Computed values

Ru5 Si3 (#55)
functional: r2SCAN
SC transition temperature (mu star = 0.10): 5.8 K
SC transition temperature (mu star = 0.16): 2.9 K

C2 Ni1 Sc1 (#129)
functional: r2SCAN
SC transition temperature (mu star = 0.10): 3.4 K
SC transition temperature (mu star = 0.16): 0.96 K